Formula  Space group  System  Method  Remark  Result
Mg2WB6  P6/mmm  +1% biaxial strain in the (0001) plane  GGA-PBEsol  -  unit-cell parameter a 3.042 angstrom; unit cell dimension c 10.46 angstrom; calculated density 5.892 g/cm3; avg. NN distance r_NN 1.984 angstrom; smallest first-neighbour distance of magnesium 2.447 angstrom; longest center-to-vertex distance in the Mg coordination polyhedron 2.557 angstrom
ZrGeSiN₄  Cm  -  rev-vdW-DF2  -  calculated bandgap 0.3 eV
Cd₂SnSe₃  I4/mmm  -  PW91  -  calculated bandgap 0.0 eV
ordered Sn₀.₅Ge₀.₅Se₀.₅Te₀.₅  -  nanosheet, +0.8% in-plane uniaxial strain perpendicular to the shortest lattice vector  DFT-LDA  doubtful  conduction band minimum below the vacuum level 3.6 eV
ordered MoS₀.₅Se₁.₅  P6̄m2  -1.5% (0001) biaxial strain  SCAN  -  effective mass of electrons 0.59 m₀
BiSb  F4̄3m  -  MS2  -  V/N 43 Å³/atom
wurtzite SiGe  P63mc  -4.5% uniaxial strain along [11-20]  PET-OMAD-S (machine-learned potential)  -  E_strain 18.40 meV atom⁻¹; uniaxial stress σ (positive in tension) -6.234 GPa
Zr₅Hf₂N₇  C2/m  48% unlike-species pairs, C2/m ordering  PET-OMat-S (machine-learned potential)  -  energy difference ΔE with respect to the C2/m arrangement having 38% dissimilar-atom pairs 0.920 meV atom⁻¹
rock-salt YBi  Fm-3m  -  GGA-PBEsol  without LO-TO splitting  highest phonon wavenumber at q = 0 (without LO–TO splitting) 147 cm⁻¹
Nb3Mo3CoAg  R3  -  MACE-MPA-0 (machine-learned potential)  -  E_f 0.1 eV/atom
NbHfSr₂O₆  P4/mmm  -  GGA-PBE  -  lowest zone-center optical phonon frequency (negative if imaginary) 50.85 cm⁻¹
Mo2S3Se  P3m1  -3% uniaxial strain along [1-100]  MACE-MPA-0+D3(BJ) (machine-learned potential)  -  E_strain 13.51 meV atom⁻¹; uniaxial stress σ (positive in tension) -7.895 GPa
InGaN2  P3m1  -  GGA-PBEsol  doubtful: the gap is so narrow that the bands may be inverted  direction-averaged hole mass m_h (harmonic mean) 0.131 m₀
W2SSe3  P-6m2  -  HSEsol  -  calculated smallest direct gap 1.460 eV
Nb₂Ti₇  P6̄m2  +0.8% strain applied along the [0001] axis  GGA-PBE  -  calculated bandgap 0.0 eV
VSiC₂  P6₃mc  -  GGA-PBEsol  -  V/N 11 Å³/atom